Simulation summary

gas-phase reaction IrOBr4⁻ → IrBr4 + O⁻ by ωB97M-V//ωB97X-D3(BJ) (remark: not checked against measurements; unsure, as CCSD(T) disagrees; a ground state's spin is unsure) -> dissociation energy at 0 K 6.03 eV
aqueous-phase ligand substitution [Ni(H2O)6]²⁺ + C7H4O3²⁻ → [Ni(C7H4O3)(H2O)4] + 2 H2O, ligand, in any protonation state: salicylate by r²SCAN-D4/SMD//B3LYP-D4 with 12 explicit outer waters (remark: the same calculation in ωB97M-V/SMD missed its lab check; the method's mean absolute error on like measurements is 1.9 log units) -> lg K for complex formation at 25 °C 11.8
third intermediate in the aqueous cleavage of the Si-O bond of Si(NHSiH3)(OSiH3)(OH)-OSiH3 (a cluster model of silicon oxynitride) by water (helped by H3PO4), 3 further explicit waters, etchant at 1 mol/L, associative path; at this point: adduct by ωB97M-V/SMD//B3LYP-D4 -> WBI of the Si–O bond to the leaving group 0.35, IAO-derived charge of the silicon center 1.85 e, partial charge on the leaving oxygen from intrinsic atomic orbital analysis -0.84 e
disilicon dinitride oxide, O primary knock-on atom (PKA), sinoite-type, a > b > c, coordinated by 2 Si, 200-atom cell, T = 0 K, initial velocity along [-0.25 0.08 -1], 75° from a bond vector toward a neighbor, aimed to miss the Si atom 4.8 Å ahead by 0.5 Å by r²SCAN molecular dynamics -> maximum PKA displacement at a recoil energy of 9.95 eV 2.00 angstrom, maximum PKA displacement at a recoil energy of 10.9 eV 2.55 angstrom, maximum PKA displacement at a recoil energy of 11.9 eV 2.88 angstrom
CuI* + H* → Cu* + HI* on Cu(111) by optB88-vdW//rev-vdW-DF2 (remark: the same calculation in rev-vdW-DF2 missed its lab check; probably too high; no saddle, and the path may rise further; the top lies below the separated reactants or products) -> E_max(proposed path) − ΣE(separately adsorbed reactants) 1.57 eV
amorphous In-Ga-Zn oxide (In:Ga:Zn = 1:1:2), In atom (bonded to 6 O; 3.41 Å from the defect) at interstitial H (charge -1; as a hydroxyl; nearest metals Zn at 2.3 Å, In at 2.5 Å, In at 2.8 Å, Zn at 2.8 Å and Ga at 3.1 Å) by r²SCAN (remark: not checked against measurements; a learned potential made the glass; it may ionize in a larger cell; metals trap two of the electrons, and in HSE06 such forms are almost never as stable as charge +1; includes a lasting rearrangement of the glass; without the cell's charged background, about 0.2 eV higher per unit of positive charge; with the core hole its sign may differ) -> initial-state In 1s core-level binding energy shift relative to the In average in the defect-free film -0.17 eV, ΔEB(In 1s, initial state) with respect to the same site in the defect-free cell 0.05 eV
gas-phase dissociative electron attachment e⁻ + PhCF3 → C7H4F3 (SMILES FC(F)(F)c1[c]cccc1) + H⁻, parent molecule: trifluoromethylbenzene by B2GP-PLYP-D3(BJ)//ωB97X-D3(BJ) (remark: not checked against measurements) -> thermochemical threshold Eth(0 K) 4.34 eV
gas-phase dissociative electron attachment e⁻ + P(tBu) → P⁻ + tBu by ωB97M-V//ωB97X-D3(BJ) (remark: not checked against measurements) -> thermochemical threshold Eth(0 K) 1.65 eV
hydroxylated alpha-phase Al2O3 (0001) with 15.3 × 10¹⁴ bridging OH groups per cm², Ga atom (bonded to Cl, and to O of the surface) of intact adsorbed GaCl, adsorbed at an areal density of 0.73/nm² by PBEsol ΔSCF on r²SCAN+rVV10 geometries (remark: its lab check passed, but had no case like this; partly dissociated, with a bond stretched by over 18%; its calibration, in a metal, may not carry over) -> Ga 2p3/2 binding energy (referenced to the vacuum level of the adsorbate-free surface, calibrated to one measured line) 1121.52 eV
Si3Ge:In (P-4m2, [In] = 7.5×10²⁰ cm⁻³, 2.08% of Si sites), ordered alloy, periodic array of neutral dopants, site beside 2 Si and 2 Ge, at the undoped r2SCAN lattice, site symmetry mm2, no spin-orbit coupling by TASK on r²SCAN geometries (remark: not checked against measurements; another form is close in energy, and other methods may prefer it) -> distance of EF below the VB edge (undoped host, equal number of holes, jellium countercharge) 0.317 eV
wurtzite AlN with Sc on 41.7% of the cation sites, (0001) film at 0% biaxial strain, one quasi-random Al28Sc20N48 cell, single domain by r²SCAN (remark: not checked against measurements) -> stiffness tensor element c11 297 GPa, stiffness tensor element c12 148 GPa, stiffness tensor element c13 136 GPa, stiffness tensor element c33 176 GPa, stiffness tensor element c44 101 GPa
interstitial H in amorphous In-Ga-Zn oxide (In:Ga:Zn = 2:2:1), 168-atom sample no. 2 by r²SCAN + transition-state theory (remark: a learned potential made the glass; the activation energy is too high, to judge by measurements) -> Ea of defect diffusion in charge state +1, 100–400 °C 1.26 eV, base-10 logarithm of the diffusivity prefactor D0 in cm²/s in the +1 charge state, 100–400 °C -1.3
pristine Mo(110), ordered monolayer of the thiol C11H22S (R-SH → RS* + ½ H2, R = undec-10-enyl), molecular coverage 3.58 nm⁻², 1 per periodic cell by optB88-vdW on rev-vdW-DF2 geometries (remark: not checked against measurements) -> reaction energy per molecule relative to the uncoated surface and gas-phase molecules (negative = favorable) -3.62 eV
amorphous In-Ga-Zn oxide (In:Ga:Zn = 3:1:1), O atom (bonded to 3 In and 1 Ga; 2.70 Å from the defect) at an O vacancy holding one H (charge +1; as H on metal; the missing O was bonded to 3 In; nearest metals In at 2.1 Å, In at 2.1 Å, In at 2.1 Å, Ga at 3.5 Å and In at 3.8 Å) by r²SCAN (remark: such values missed their lab check; a learned potential made the glass) -> oxygen-17 quadrupolar coupling C_Q 2.38 MHz, quadrupolar asymmetry parameter ηQ 0.59
gas-phase dissociation HfCpCl2 → HfCl2 + Cp by r²SCAN-D4//ωB97X-D3(BJ) (remark: not checked against measurements) -> dissociation energy at 0 K 4.69 eV
wurtzite GaN with 58.3% Sc on the cation sublattice, σ = 0, Sc28Ga20N48 SQS (one configuration), lowest path found for P reversal of 48 f.u., no constraint on the path by PBEsol (remark: not checked against measurements) -> ferroelectric switching barrier 17.9 meV per formula unit
Si(001) with an overlayer of SiO2 (model 2), Si atom (bonded to 3 O at 1.62 to 1.66 Å and 1 Si at 2.53 Å; 1.3 Å from the defect's centre; 2.2 Å into the amorphous SiO2 from the interface) at an O vacancy (charge 0; 2.5 Å into the amorphous SiO2 from the interface) in a stack by HSE06 (remark: one small model of the interface) -> ground-state IAO charge of Si 1.39 e
gaseous CF3COOH, name: trifluoroacetic acid by binary-encounter-Bethe (BEB) theory on Hartree-Fock orbitals with an ωB97M-V threshold (remark: not checked against measurements) -> total electron-impact ionization cross section at 12 eV 0.00498 Å², total electron-impact ionization cross section at 15 eV 0.190 Å², total electron-impact ionization cross section at 20 eV 0.828 Å², total electron-impact ionization cross section at 30 eV 3.18 Å², total electron-impact ionization cross section at 50 eV 6.14 Å², total electron-impact ionization cross section at 70 eV 7.49 Å²
interstitial H in the Si4O5N2/Si(001) interface region, 5.5 Å into the Si from interface 1, bonded to 2 Si at charge +1, bonded to 1 Si at charge -1 by TASK (remark: one site in one model; its depth differs with its charge; the same calculation in HSE06 missed its lab check) -> Et − Ev (+1/-1), Si 0.66 eV
interstitial Cu in amorphous La2O3, q = +1 e, averaged over the simulation cells by DD-PBE0 on r²SCAN geometries (remark: not checked against measurements; a learned potential made the glass; a lower path may be missing) -> barrier for 10 Å migration out of its deepest site 2.50 eV
the reaction Ir(MeCp)(chd)* → Ir(cyclo[CH2CHCHCHCHCH])(MeCp)* + H* on Ir(111) precovered with 3.7 NH per nm², 1.61 nm² cell, chd: 1,3-cyclohexadiene by rev-vdW-DF2 (remark: this method missed its lab check on clean surfaces' barriers; the barrier may be too high, as the path starts above the reactants' lowest state; the layer rearranges into a higher form than its reference, and a lower one may exist; the search may have missed a lower arrangement of the layer; it binds differently on the clean surface) -> transition-state destabilisation relative to the clean surface, both energies referenced to the gas (positive = less stable) 1.06 eV
gas-phase reaction Al(CH3CH(CH2)CH3)2(acac) → Al(CH3CH(CH2)CH3)(acac)(CH3) + CH3CHCH2, acac: acetylacetonate by r²SCAN-D4//PBE0-D3(BJ) (remark: not checked against measurements) -> enthalpy of reaction at 298 K 79.0 kJ mol⁻¹
gaseous CrO2Cl⁻, triplet, anion of: chlorodioxochromium by r²SCAN-D4//ωB97X-D3(BJ) (remark: the singlet is spin-contaminated, so the true gap is probably about twice this) -> singlet–triplet splitting ΔEST (singlet minus triplet, no ZPE) 0.22 eV
bare β-Si3N4 (0001) surface, surface N atom (bonded to 2 Si, and to Al of the adsorbate; 0.4 Å below the adsorbate-free surface's top heavy atom; one of 3 alike) beside reacted AlMe3 (split into Al (on N) and 3 × CH3 (on Si)), adsorbed at an areal density of 0.67/nm² by HSE06 ΔSCF on r²SCAN+rVV10 geometries (remark: its lab check passed, but had no case like this; the surface is metastable, as it has a lower form; other products may be lower) -> N 1s binding energy (referenced to the vacuum level of the adsorbate-free surface, calibrated to one measured line) 402.57 eV, N 1s BE shift from the substrate signal -0.09 eV
clean TiN(100) vs. amorphous Si3N4 (4.3 NH2/nm², 4.3 NH/nm²), initial uptake of (2,4-dimethylpentadienyl)(ethylcyclopentadienyl)ruthenium after the inhibitor pyridine (100 Pa; a full layer wherever it stays), P_prec = 10 Pa by transition-state theory on r²SCAN+rVV10 (no better than guessing on published processes) (remark: this method missed its lab check on sticking probabilities; first steps on ideal surfaces, not a film's selectivity; one patch of a glass that a learned potential made; the slab has a lower form; this approach missed its lab check on selectivity; uptake on Si3N4 may be too low; uptake on TiN(100) may be too low) -> orders of magnitude in uptake-rate ratio, TiN(100) over Si3N4, at 250 °C -56.6, orders of magnitude in uptake-rate ratio, TiN(100) over Si3N4, at 350 °C -48.5
free-standing HfO2 slab (parent phase: tetragonal P42/nmc, orientation: (100), cation layers: 8), indexed in a 3.6 × 3.6 × 5.2 Å basis, double-sided HF adsorption, 3 per side per 37 Å² cell by r²SCAN+rVV10 (remark: not checked against measurements; it may have no barrier to the lower form; only metastable) -> effective coordination number in cation layer 1 from the surface, averaged over both faces 6.6, effective coordination number in cation layer 2 from the surface, averaged over both faces 6.9, effective coordination number in cation layer 3 from the surface, averaged over both faces 6.6, effective coordination number in cation layer 4 from the surface, averaged over both faces 6.8
the gas-phase dissociation NMe2Pr⁺ → (CH3)2NCH2CH2 + CH3⁺, parent molecule: N,N-dimethylpropylamine by ωB97M-V//ωB97X-D3(BJ) (remark: not checked against measurements) -> dissociation energy at 0 K 5.98 eV
L10 PtCd, r2SCAN lattice parameters and atomic positions by LAK + Boltzmann transport with a constant relaxation time (remark: the same calculation in r2SCAN missed its lab check on Hall coefficients for a constant mean free path; the mean Hall coefficient's sign depends on the scattering that is assumed) -> ordinary Hall coefficient R0 at 295 K in a weak field parallel to a (negative for electron-like carriers) -0.512 ×10⁻¹⁰ m³/C, ordinary Hall resistivity per unit field ρH/B at 295 K for weak B along c (negative for electron-like conduction) 1.03 ×10⁻¹⁰ m³/C, orientation-averaged normal Hall coefficient at 295 K (low field, negative for n-type conduction) 0.002 ×10⁻¹⁰ m³/C
distorted cubic TaN(100) without adsorbates, O atom (in OH; bonded to H, and to Ta of the surface; donating an H bond to O; one of 2 alike) of reacted H2O2 (split into 2 × OH (on Ta)), adsorbed at an areal density of 0.65/nm² by RPBE ΔSCF on r²SCAN+rVV10 geometries (remark: its lab check passed, but had no case like this; the thin slab distorts; the surface is metastable, as it has a lower form; the slab is probably too thin, so it may be 0.4 eV off; other products may be lower) -> O 1s BE (vs. EF, one-point calibration to experiment) 530.96 eV
bare C54-TiSi2(001), reaction Ru(tmm)(CO)3 → Ru(tmm)(CO)2* + CO* (Ru(tmm)(CO)3 = tricarbonyl(trimethylenemethane)ruthenium) at a full inhibitor layer of acetic acid (bound by AcOH → C2H3O2* + H*; 3.2 per nm²), less one molecule per cell,, 1.57 nm² cell, gas at 10 Pa by transition-state theory on rev-vdW-DF2//r²SCAN+rVV10 (remark: not checked against measurements; a spectator ligand has slipped on or left its metal; from a constrained structure, not a true saddle; its electronic state is in doubt; the slab has a lower form; with estimated vibrations) -> log10 of the rate constant from the adsorbed state in s⁻¹ at 250 °C 7.5
Ce-doped tetragonal HfO2 (P42/nmc) with 12.5% of the cation sites substituted, εxx = εyy = +2% referred to the polar phase's (111) plane, this phase's own lowest-energy orientation, one SQS realization, Hf28Ce4O64 by LDA (remark: not checked against measurements; the tetragonal cell is distorted, and is tetragonal only on average) -> direction-averaged optical permittivity 5.54
tetragonal polymorph of HfO2 (P42/nmc) with 12.5% of its cations replaced by Al, one cation plane normal to the polar phase's b axis being filled before the adjacent one is started, and 3.12% of its O sites left vacant to balance the charge, relaxed lattice, Hf28Al4O62 simulation cell by HSE06 on r²SCAN+rVV10 geometries (remark: the same calculation in r2SCAN+rVV10 missed its lab check) -> energy relative to the polar o-phase (Pca2_1) -6.9 meV per formula unit